According to DFT-PBEsol, IrCu3 (space group Cmmm) (at p = 4 GPa) has an atomic volume of 12.3 Å³ per atom.